Crystal  Space group  Theory  Mean atomic volume [A^3/atom]
Hf3MoN3  R3m  PET-MAD-S 1.6 (machine-learned potential)  13